Simulation summary

rev-vdW-DF2 gives a sheet of GaSe (two layers, parallel, Se over Se) a binding energy of the two layers of 0.159 J/m².